## BiSbSe3 (space group Pmn21), freestanding sheet, 1 layer
HSEsol results
effective mass of electrons: 0.15 m₀

## Au12AgIn3 (space group Amm2), neutral In vacancy (site 2 of 2), 32-atom cell, from the pure elements
HSE06 results
remark: doubtful: it includes the strain energy of another functional's geometry
formation energy: 1.28 eV

## (110)-oriented CaMgGa2 surface (space group Fm-3m), 9.8 Å film
SG4 results
remark: doubtful: it includes the strain energy of another functional's geometry
surface energy γ: 0.81 J/m²

## MoW4Al (space group C2/m)
r²SCAN results
polycrystalline transverse sound velocity: 2.849 km s⁻¹
θD from the mean sound velocity: 378.4 K

## (010)-oriented PtPdTeSe3 surface (space group Pc), 18.0 Å film
PBEsol results
density of states within about 0.2 eV of the Fermi energy: 0.392 states/eV per atom

## La4Ni3Pb4 (space group R3)
PBEsol+DMFT results
largest local d moment surviving at long times in the paramagnet: 0.070 μB
largest instantaneous d-shell magnetic moment: 1.010 μB

## SrMg9Y2 (space group R-3m), neutral Sr vacancy, 48-atom cell, from the pure elements
HSE06 results
remark: doubtful: it includes the strain energy of another functional's geometry
formation energy: 2.24 eV

## (100)-oriented SiGe surface (space group C2), 12.3 Å film, hydrogen-capped
PBEsol results
electron affinity: 3.70 eV